DFT results

optB88-vdW//r²SCAN+rVV10 predicts that the reaction [C5H14NSi]* + Hf(NEtMe)4 → NEtMe* + [C5H14NSi]Hf(NEtMe)3* (Hf(NEtMe)4 = tetrakis(ethylmethylamido)hafnium) at a full inhibitor layer of (dimethylamino)trimethylsilane (bound by SiMe3(NMe2) → SiC5H14N* + ½ H2; 1.9 per nm²) on bare Ru(0001) (1.57 nm² cell) (remark: not checked against measurements) has a reaction energy (from the separated reactants to the adsorbed products) of -0.07 eV.
B2GP-PLYP-D3(BJ)//ωB97X-D3(BJ) predicts that CH₂⁻ formation through loss of neutral OH in DEA to gaseous CH₂OH (parent molecule: hydroxymethyl radical) (remark: not checked against measurements) has a thermochemical threshold energy at 0 K of 3.92 eV.
r²SCAN+rVV10 gives the ligand transfer O* + SO2Cl2 → O-SO2Cl* + Cl*, which hands Cl to a top Ti atom (originally bonded to 5 O) on bare anatase TiO2(101) (1.55 nm² cell) a zero-point correction to the activation barrier (from the adsorbed state) of -0.02 eV, a zero-point correction to the transition-state energy (relative to the separated reactants) of 0.00 eV, a zero-point correction to the adsorption energy before reaction of 0.02 eV and a zero-point correction to the reaction energy (from the separated reactants to the product) of 0.04 eV.
PBEsol (partly with r²SCAN force constants) + T-matrix and Boltzmann transport gives a Mg dopant on an In site (Mg_In) in c-indium(III) oxide (In site with C2 symmetry, charge state -1, free-carrier scattering neglected) (remark: the same calculation in r2SCAN missed its lab check on dopants that give free carriers; the defect's scattering is probably a little low) a lattice thermal conductivity at 300 K (1e17 defects/cm³) of 12.8 W/(m K), a lattice thermal conductivity at 300 K (1e18 defects/cm³) of 12.8 W/(m K), a lattice thermal conductivity at 300 K (1e19 defects/cm³) of 12.7 W/(m K), a lattice thermal conductivity at 300 K (1e20 defects/cm³) of 12.1 W/(m K) and a lattice thermal conductivity at 300 K (1e21 defects/cm³) of 9.39 W/(m K).
rev-vdW-DF2 predicts that dissociation of adsorbed WOCl₃ into WOCl₂* and Cl* on Si-terminated t-WSi₂(112) (tetragonal) (remark: this method missed its lab check; the surface itself rearranges) has an activation barrier from the adsorbed reactant of 0.05 eV.
one-shot HSE06 on r²SCAN+rVV10 orbitals and geometries gives an unsupported 4-cation-layer (100) slab cleaved from ferroelectric o-ZrO₂ (Pca21) (c as the polar axis, uptake of 2 H₂O per surface in a 26 Å² cell) (remark: not checked against measurements; sensitive to the arrangement of H) a change in ionisation energy from the bare film (from the bulk band edge, mean of both faces) of -1.60 eV.
r²SCAN+rVV10//rev-vdW-DF2 gives SiF₂CH₃ on Ir(111) (remark: the same calculation in rev-vdW-DF2 missed its lab check) a formation energy (against CH4(g), SiH4(g), HF(g) and H2(g)) of -4.11 eV.
scalar-relativistic r²SCAN predicts that the isolated neutral Sr–Pd diatomic system (pair potential normalized to the Coulomb repulsion of the bare nuclei, lowest electronic state obtained) (remark: not checked against measurements) has a screening function (2.2 Å apart) of -0.000211.